Relaxed structures from a DFT study of CH3N(CH3)CH2C(CH2)O adsorbed on Ni/Si-terminated NiSi(010) (axes b < a < c)

They can include metastable forms and reference structures, such as a clean host or a free molecule. Learned potentials proposed many of the starting structures, and made any amorphous part.

A slab (C5H10NNi40OSi40), relaxed in rev-vdW-DF2 with the first 32 atoms held:
97
Lattice="11.2008 0 0 -5.6004 10.3126 0 0 0 25" pbc="T T F"
Ni 1.742 0.04 6
Ni 7.342 0.04 6
Si -0.473 0.931 6
Si 5.128 0.931 6
Ni 1.058 2.618 6
Ni 6.659 2.618 6
Si 3.273 3.509 6
Si 8.873 3.509 6
Ni 1.742 5.196 6
Ni 7.343 5.196 6
Si -0.473 6.087 6
Si 5.128 6.087 6
Ni 1.058 7.774 6
Ni 6.659 7.774 6
Si -2.328 8.666 6
Si 3.273 8.666 6
Si 2.328 1.647 7.682
Si 7.928 1.647 7.682
Ni -1.058 2.538 7.682
Ni 4.542 2.538 7.682
Si 0.473 4.225 7.682
Si 6.073 4.225 7.682
Ni -1.742 5.117 7.682
Ni 3.858 5.117 7.682
Si -3.273 6.803 7.682
Si 2.328 6.803 7.682
Ni -1.058 7.695 7.682
Ni 4.542 7.695 7.682
Si 0.473 9.382 7.682
Si 6.073 9.382 7.682
Ni -1.742 10.273 7.682
Ni 3.858 10.273 7.682
Ni 7.357 0.049 9.341
Si -0.448 0.946 9.323
Si 5.179 0.925 9.308
Si 3.239 3.543 9.304
Si 5.153 6.091 9.331
Ni 6.652 7.79 9.344
Si -2.359 8.647 9.33
Si 3.243 8.659 9.317
Ni 1.735 0.048 9.367
Ni 1.034 2.642 9.36
Ni 6.689 2.615 9.375
Si 8.882 3.487 9.384
Ni 1.726 5.218 9.368
Ni 7.36 5.207 9.368
Si -0.481 6.101 9.366
Ni 1.057 7.799 9.416
Ni 4.534 2.557 10.9
Ni -1.732 10.278 10.909
Ni 3.92 10.254 10.944
Si 2.38 1.683 10.969
Si 0.414 4.19 11.04
Si 6.078 4.201 10.995
Ni -1.758 5.129 11.046
Ni 3.891 5.117 11.004
Ni -1.095 7.719 11.024
Ni 4.527 7.712 10.971
Ni -1.115 2.48 11.123
Si 2.38 6.793 11.059
Si -3.316 6.853 11.101
Si 6.113 9.333 11.083
Si 0.44 9.47 11.08
Si 7.859 1.461 11.173
Ni 1.875 0.125 12.503
Ni 1.115 2.638 12.537
Ni 1.77 5.172 12.529
Si 5.261 6.073 12.545
Ni 1.045 7.815 12.476
Ni 6.552 2.633 12.561
Si 8.703 3.467 12.615
Ni 7.327 5.214 12.556
Si -0.348 6.067 12.609
Si 3.125 8.805 12.567
Si -0.303 0.868 12.652
Si 4.919 1.007 12.683
Si 3.268 3.421 12.683
Si -2.425 8.631 12.663
Ni 6.56 7.874 12.823
Ni 7.043 0.063 12.904
O 10.232 0.276 14.066
C 4.158 9.233 14.2
C 5.31 8.283 14.44
H 4.943 7.364 14.926
N 1.946 10.176 14.993
H 6.067 8.74 15.1
H 8.712 1.626 15.163
H 0.474 8.654 15.167
C 3.099 9.255 15.3
H 6.948 1.858 15.355
H 2.7 8.236 15.406
H -0.109 10.309 15.5
C 7.796 1.201 15.585
C 0.73 9.615 15.636
H 3.542 9.556 16.27
H 7.905 1.114 16.683
H 0.905 9.463 16.718

A slab (C5H10NNi40OSi40), relaxed in rev-vdW-DF2 with the first 32 atoms held:
97
Lattice="11.2008 0 0 -5.6004 10.3126 0 0 0 25" pbc="T T F"
Ni 1.742 0.04 6
Ni 7.342 0.04 6
Si -0.473 0.931 6
Si 5.128 0.931 6
Ni 1.058 2.618 6
Ni 6.659 2.618 6
Si 3.273 3.509 6
Si 8.873 3.509 6
Ni 1.742 5.196 6
Ni 7.343 5.196 6
Si -0.473 6.087 6
Si 5.128 6.087 6
Ni 1.058 7.774 6
Ni 6.659 7.774 6
Si -2.328 8.666 6
Si 3.273 8.666 6
Si 2.328 1.647 7.682
Si 7.928 1.647 7.682
Ni -1.058 2.538 7.682
Ni 4.542 2.538 7.682
Si 0.473 4.225 7.682
Si 6.073 4.225 7.682
Ni -1.742 5.117 7.682
Ni 3.858 5.117 7.682
Si -3.273 6.803 7.682
Si 2.328 6.803 7.682
Ni -1.058 7.695 7.682
Ni 4.542 7.695 7.682
Si 0.473 9.382 7.682
Si 6.073 9.382 7.682
Ni -1.742 10.273 7.682
Ni 3.858 10.273 7.682
Si -0.459 0.914 9.345
Ni 6.625 2.618 9.344
Si 3.275 3.525 9.345
Si 8.81 3.5 9.298
Si -0.418 6.108 9.293
Ni 1.083 7.797 9.345
Si -2.335 8.73 9.338
Ni 7.342 0.045 9.385
Ni 1.742 0.058 9.379
Si 5.109 0.905 9.385
Ni 1.075 2.618 9.397
Ni 1.775 5.205 9.366
Ni 7.317 5.214 9.352
Si 5.099 6.09 9.379
Ni 6.628 7.789 9.352
Si 3.296 8.648 9.384
Ni -1.105 2.529 10.921
Ni -1.724 5.132 10.861
Si -3.225 6.847 10.949
Ni -1.062 7.729 10.92
Si 7.911 1.704 11.048
Ni 4.511 2.528 10.973
Si 6.071 4.209 11.035
Si 0.38 4.265 10.969
Si 6.015 9.332 11.036
Si 0.478 9.375 11.037
Ni 3.855 10.265 11.011
Si 2.346 1.609 11.096
Ni 3.893 5.097 11.134
Si 2.329 6.779 11.062
Ni 4.502 7.627 11.144
Ni -1.667 10.302 11.222
Ni 7.535 5.245 12.428
Ni 7.404 0.077 12.509
Ni 0.916 2.665 12.451
Ni 6.679 7.737 12.543
Si -0.432 0.877 12.643
Si 8.871 3.464 12.634
Si 3.005 3.555 12.577
Ni 1.542 5.278 12.558
Ni 0.998 7.79 12.561
Ni -3.904 10.31 12.554
Ni 6.602 2.767 12.709
Si -0.619 6.119 12.668
Si -2.395 8.549 12.67
Si 3.163 8.618 12.718
Si 5.338 0.931 12.815
Si 5.353 5.886 12.818
O 3.809 3.126 13.961
C 5.207 3.362 14.185
C 5.327 4.852 14.497
N 5.097 0.987 14.924
H 3.002 1.359 15.005
H 6.293 5.089 14.974
H 7.052 0.176 15.123
H -2.116 9.951 15.148
H 4.507 5.156 15.178
H 0.127 9.297 15.239
C 5.531 2.389 15.312
C 3.733 0.669 15.435
C 6.04 0.001 15.515
H 6.61 2.378 15.516
H 4.99 2.653 16.243
H 3.728 0.752 16.534
H 6.036 0.107 16.613

A slab (C5H10NNi40OSi40), relaxed in rev-vdW-DF2 with the first 32 atoms held:
97
Lattice="11.2008 0 0 -5.6004 10.3126 0 0 0 25" pbc="T T F"
Ni 1.742 0.04 6
Ni 7.342 0.04 6
Si -0.473 0.931 6
Si 5.128 0.931 6
Ni 1.058 2.618 6
Ni 6.659 2.618 6
Si 3.273 3.509 6
Si 8.873 3.509 6
Ni 1.742 5.196 6
Ni 7.343 5.196 6
Si -0.473 6.087 6
Si 5.128 6.087 6
Ni 1.058 7.774 6
Ni 6.659 7.774 6
Si -2.328 8.666 6
Si 3.273 8.666 6
Si 2.328 1.647 7.682
Si 7.928 1.647 7.682
Ni -1.058 2.538 7.682
Ni 4.542 2.538 7.682
Si 0.473 4.225 7.682
Si 6.073 4.225 7.682
Ni -1.742 5.117 7.682
Ni 3.858 5.117 7.682
Si -3.273 6.803 7.682
Si 2.328 6.803 7.682
Ni -1.058 7.695 7.682
Ni 4.542 7.695 7.682
Si 0.473 9.382 7.682
Si 6.073 9.382 7.682
Ni -1.742 10.273 7.682
Ni 3.858 10.273 7.682
Si -0.439 0.953 9.304
Ni 1.065 2.634 9.338
Ni 6.636 2.621 9.331
Si 3.263 3.521 9.343
Si 8.85 3.523 9.333
Si 5.166 6.089 9.328
Si 3.219 8.667 9.312
Ni 1.776 0.04 9.36
Ni 7.315 0.046 9.371
Si 5.115 0.903 9.375
Ni 1.729 5.219 9.391
Ni 7.359 5.21 9.356
Si -0.491 6.11 9.374
Ni 1.028 7.791 9.354
Ni 6.7 7.788 9.392
Si -2.273 8.672 9.405
Ni 9.442 0.004 10.909
Ni 4.529 7.703 10.925
Si 2.362 1.634 11.02
Si 7.909 1.68 11.012
Ni -1.101 2.538 10.978
Ni 4.54 2.525 11.007
Si 0.438 4.181 11.011
Si 6.053 4.209 11.014
Ni 3.885 5.126 10.983
Si 2.358 6.866 11.041
Si 5.988 9.433 10.957
Ni -1.719 5.117 11.081
Si -3.238 6.785 11.068
Si 0.531 9.312 11.135
Ni -1.055 7.695 11.191
Ni -1.694 10.262 11.15
Ni 1.791 5.194 12.417
Ni 6.576 7.846 12.449
Ni 1.616 0.097 12.505
Ni 1.044 2.617 12.535
Ni 7.436 0.102 12.579
Ni 6.675 2.683 12.596
Si 3.199 3.459 12.645
Ni 7.313 5.213 12.553
Si 5.195 6.065 12.621
Si 3.333 8.71 12.615
Si 5.293 0.945 12.66
Si 10.68 0.926 12.677
Si 8.8 3.478 12.672
Si -0.325 6.04 12.658
Si -2.509 8.701 12.705
Ni 1.194 7.782 12.814
O -0.677 6.196 14.339
C 0.049 7.362 14.618
N -2.154 8.668 14.746
C 1.425 7.314 14.841
H 3.587 0.482 14.877
H 1.926 6.346 14.917
H -2.727 6.625 15.003
H -0.208 9.451 14.965
H -3.679 10.136 14.954
H -4.066 7.818 15.077
C -0.737 8.512 15.193
H 1.912 8.157 15.336
C -2.635 9.982 15.273
C -3.024 7.615 15.361
H -0.773 8.402 16.296
H -2.583 9.966 16.374
H -2.915 7.668 16.457

A slab (C5H10NNi40OSi40), relaxed in rev-vdW-DF2 with the first 32 atoms held:
97
Lattice="11.2008 0 0 -5.6004 10.3126 0 0 0 25" pbc="T T F"
Ni 1.742 0.04 6
Ni 7.342 0.04 6
Si -0.473 0.931 6
Si 5.128 0.931 6
Ni 1.058 2.618 6
Ni 6.659 2.618 6
Si 3.273 3.509 6
Si 8.873 3.509 6
Ni 1.742 5.196 6
Ni 7.343 5.196 6
Si -0.473 6.087 6
Si 5.128 6.087 6
Ni 1.058 7.774 6
Ni 6.659 7.774 6
Si -2.328 8.666 6
Si 3.273 8.666 6
Si 2.328 1.647 7.682
Si 7.928 1.647 7.682
Ni -1.058 2.538 7.682
Ni 4.542 2.538 7.682
Si 0.473 4.225 7.682
Si 6.073 4.225 7.682
Ni -1.742 5.117 7.682
Ni 3.858 5.117 7.682
Si -3.273 6.803 7.682
Si 2.328 6.803 7.682
Ni -1.058 7.695 7.682
Ni 4.542 7.695 7.682
Si 0.473 9.382 7.682
Si 6.073 9.382 7.682
Ni -1.742 10.273 7.682
Ni 3.858 10.273 7.682
Ni 7.346 0.054 9.343
Si -0.46 0.949 9.343
Si 5.15 0.923 9.336
Si 3.221 3.502 9.321
Si 5.174 6.111 9.298
Ni 6.682 7.792 9.339
Si 3.252 8.681 9.32
Ni 1.754 0.058 9.37
Ni 1.04 2.635 9.36
Ni 6.678 2.628 9.383
Si 8.886 3.518 9.36
Ni 1.701 5.195 9.413
Ni 7.371 5.204 9.37
Si -0.488 6.074 9.377
Ni 1.031 7.781 9.355
Si -2.312 8.664 9.367
Ni 4.523 2.526 10.944
Ni 3.859 5.152 10.888
Si 5.989 4.25 10.975
Si 2.368 6.864 10.985
Ni 4.531 7.711 10.963
Si 6.087 9.341 11.008
Si 0.455 9.379 11.027
Ni -1.73 10.281 11.013
Ni 3.882 10.273 10.994
Si 7.929 1.611 11.069
Si 2.329 1.694 11.088
Ni -1.099 2.537 11.067
Ni -1.698 5.103 11.116
Si -3.246 6.791 11.05
Ni -1.072 7.68 11.093
Si 0.497 4.117 11.164
Ni 1.774 0.045 12.533
Si -0.289 0.913 12.506
Ni 6.58 2.671 12.506
Ni 1.848 5.268 12.485
Ni 7.197 5.254 12.52
Ni 7.335 0.041 12.582
Si 3.342 3.572 12.608
Si 8.671 3.561 12.644
Ni 1.128 7.833 12.561
Ni 6.631 7.776 12.566
Si 5.195 0.892 12.665
Si -0.302 6.097 12.686
Si 5.066 6.079 12.675
Si -2.42 8.638 12.685
Si 3.263 8.645 12.692
Ni 1.22 2.635 12.864
O -1.613 3.443 14.18
H -2.194 6.046 14.395
C -1.14 5.764 14.531
C -0.887 4.376 14.718
N 0.922 2.663 15.111
H -0.585 6.418 15.213
H 10.31 1.549 15.256
H 1.092 4.742 15.332
H 0.61 0.596 15.412
H 2.744 1.636 15.4
H 2.892 3.413 15.386
C 0.332 3.958 15.494
C 0.123 1.545 15.67
C 2.269 2.573 15.721
H 0.083 3.967 16.581
H 0.067 1.638 16.772
H 2.195 2.586 16.826

A slab (C5H10NNi40OSi40), relaxed in rev-vdW-DF2 with the first 32 atoms held:
97
Lattice="11.2008 0 0 -5.6004 10.3126 0 0 0 25" pbc="T T F"
Ni 1.742 0.04 6
Ni 7.342 0.04 6
Si -0.473 0.931 6
Si 5.128 0.931 6
Ni 1.058 2.618 6
Ni 6.659 2.618 6
Si 3.273 3.509 6
Si 8.873 3.509 6
Ni 1.742 5.196 6
Ni 7.343 5.196 6
Si -0.473 6.087 6
Si 5.128 6.087 6
Ni 1.058 7.774 6
Ni 6.659 7.774 6
Si -2.328 8.666 6
Si 3.273 8.666 6
Si 2.328 1.647 7.682
Si 7.928 1.647 7.682
Ni -1.058 2.538 7.682
Ni 4.542 2.538 7.682
Si 0.473 4.225 7.682
Si 6.073 4.225 7.682
Ni -1.742 5.117 7.682
Ni 3.858 5.117 7.682
Si -3.273 6.803 7.682
Si 2.328 6.803 7.682
Ni -1.058 7.695 7.682
Ni 4.542 7.695 7.682
Si 0.473 9.382 7.682
Si 6.073 9.382 7.682
Ni -1.742 10.273 7.682
Ni 3.858 10.273 7.682
Si 5.16 0.926 9.325
Si 3.263 3.525 9.341
Si 8.861 3.511 9.343
Si -0.465 6.099 9.341
Ni 6.646 7.779 9.342
Si -2.349 8.659 9.331
Si 3.256 8.69 9.332
Ni 1.744 0.054 9.353
Ni 7.345 0.06 9.363
Si -0.471 0.95 9.361
Ni 1.07 2.634 9.405
Ni 6.662 2.627 9.368
Ni 1.747 5.203 9.362
Ni 7.339 5.2 9.359
Si 5.126 6.068 9.366
Ni 1.062 7.797 9.357
Ni 4.532 2.54 10.984
Ni -1.088 2.553 11.036
Si 0.428 4.256 11.033
Ni -1.75 5.13 11.016
Si -3.269 6.81 11.027
Si 2.347 6.777 11.023
Ni -1.061 7.7 10.996
Ni 4.523 7.712 10.973
Si 6.061 9.376 11.012
Ni -1.718 10.253 10.962
Ni 3.868 10.286 11.048
Si 7.915 1.608 11.09
Si 2.404 1.658 11.064
Si 6.067 4.218 11.056
Ni 3.884 5.096 11.093
Si 0.529 9.374 11.103
Ni 1.756 0.059 12.533
Si 5.184 0.883 12.54
Ni 1.108 2.7 12.518
Si -0.318 0.952 12.584
Ni 6.593 2.625 12.613
Si 8.71 3.523 12.601
Ni 1.718 5.23 12.569
Ni 7.309 5.277 12.588
Si 5.174 6.146 12.649
Ni 1.067 7.749 12.565
Ni 6.652 7.828 12.565
Si -2.414 8.624 12.623
Si 3.176 8.623 12.624
Si -0.434 6.062 12.69
Ni 7.348 0.092 12.796
Si 3.271 3.539 12.81
O 4.531 0.932 14.074
C 5.329 2.158 14.258
C 4.33 3.273 14.443
H 4.817 4.228 14.697
N 7.223 0.656 14.983
H 9.044 1.739 14.976
C 6.375 1.864 15.314
H 3.624 3.015 15.258
H 0.042 9.591 15.312
H 3.6 10.308 15.339
H 7.032 2.737 15.431
H 1.69 8.899 15.417
C 8.586 0.89 15.505
C 1.066 9.768 15.659
H 5.881 1.673 16.292
H 8.559 1.113 16.589
H 1.057 9.917 16.756
